## sigma-5 (310)[001] symmetric tilt grain boundary in fcc Cu with Bi impurity, areal solute density 1/0.81 nm⁻²
RPBE results
remark: only its sign in r2SCAN was checked against measurements
Rice-Wang change in work of separation per solute atom, solute at its most stable site on either fracture surface (negative if embrittling): -1.27 eV

## Al at the [1-210](20-21) STGB in hcp Ru (tilt axis [1-210], boundary plane (20-21)), areal solute density 1/0.72 nm⁻²
RPBE results
remark: only its sign in r2SCAN was checked against measurements
Rice-Wang change in work of separation per solute atom, solute left in its as-cleaved position (negative if embrittling): -0.44 eV

## H segregated to the Σ3(110) twist grain boundary of bcc Mo, areal solute density 1/0.84 nm⁻²
r2SCAN meta-GGA results
remark: only its sign was checked against measurements
Rice-Wang change in work of separation per solute atom, solute left in its as-cleaved position (negative if embrittling): -0.83 eV
ΔW_sep per unit area, no solute redistribution after cleavage: -0.16 J/m^2

## Al at the Σ11 (113)[1-10] symmetric tilt grain boundary of fcc Rh, areal solute density 1/0.84 nm⁻²
RPBE results
remark: only its sign in r2SCAN was checked against measurements
Rice-Wang change in work of separation per solute atom, solute at its most stable site on either fracture surface (negative if embrittling): -0.01 eV